First-principles data

α-GaN, Li–Mg defect pair (LiGa–MgGa), charge -1, C1 but nearly Cs symmetry, local vibrational mode: the 3rd highest of 5, mostly of atoms other than the defect's Li, in a phonon gap
functional: r2SCAN meta-GGA
remark: its lab check passed, but had no case like this; a nearby empty level may soften the modes too much
harmonic frequency shift on replacing the defect's ⁷Li with ⁶Li: 2.5 cm-1
harmonic wavenumber shift Δν for ¹⁵N-for-¹⁴N substitution at one nitrogen atom 2.17 Å from the defect's lithium: -6.7 cm-1

3C-SiC (F-43m), B on Si's site next to interstitial H, 3C polytype, charge 0, C3v symmetry, local vibrational mode: the highest of 2, mainly a stretch of C-H
functional: r2SCAN meta-GGA
harmonic frequency shift on replacing the defect's hydrogen with deuterium: -836.3 cm-1
ν(H)/ν(D) (harmonic, H → D at the defect): 1.371
change in harmonic vibrational frequency when carbon-13 replaces one carbon-12 atom 1.09 Å from the defect's hydrogen: -7.1 cm-1